| crystal | symmetry | system | method | mean density of states in a window of roughly ±0.2 eV centred on E<sub>F</sub> [states/eV per atom] | strain energy [meV atom⁻¹] | avg. in-plane stress (+ = tension) [GPa] |
|---|---|---|---|---|---|---|
| tin germanide (SnGe<sub>2</sub>) | #164 | +1% (0001) biaxial strain, out-of-plane dimension fixed | BEEF-vdW | 0.083 | 1.691 | 1.062 |